First-principles data

In the lab, NdSF (P4/nmm) shows an optical gap of 2.6 eV (tetragonal, PbFCl type, diffuse reflectance).
Q: What does r2SCAN0 give for PbFCl-type NdSF?
A: The calculated band-gap energy is 2.99 eV.

Q: What does TASK give for CrMoAs4 in P-6m2 (1 + 1 superlattice)?
A: The calculated band-gap energy is 0.00 eV.

Task: estimate the PBE0 result for RbO in Cmce.
Answer: calculated band-gap energy 4.42 eV

Task: estimate the HSE06 result for Zr2CoNiGe2 in P21/c (2 + 2 superlattice).
Answer: calculated band-gap energy 0.00 eV

Task: estimate the HSE06 result for ordered KSnAs0.5Sb0.25P0.25 in Cm.
Answer: calculated band-gap energy 0.87 eV

In experiments on HgIn2S4 (spinel, Fd-3m), the band gap is 2.0 eV.
Q: What does LDA give for HgIn2S4 in I-4?
A: The calculated band-gap energy is 0.95 eV.

Task: estimate the HSE06 result for BaC2 in C2/m.
Answer: calculated band-gap energy 3.40 eV

Task: estimate the PBEsol result for ordered Ba0.5Sr0.5ZrAs2 in P-6m2 (1 + 1 superlattice).
Answer: calculated band-gap energy 0.00 eV

Task: estimate the OFR2 result for ordered Ta0.5Nb0.5S2 in P-3m1 (4 + 4 superlattice).
Answer: calculated band-gap energy 0.00 eV

Q: What does GW (G0W0@PBEsol) give for Na2Cu2BrClI2 in P3m1 (2 + 2 superlattice)?
A: The calculated band-gap energy is 2.40 eV.

Task: estimate the RS-DDH result for Zn4S2TeSe in P2221 (2 + 2 superlattice).
Answer: calculated band-gap energy 2.40 eV

Task: estimate the HSE06+D3(BJ) result for a sheet of HfBiTe (two layers, parallel, Te over Te).
Answer: calculated band-gap energy 0.00 eV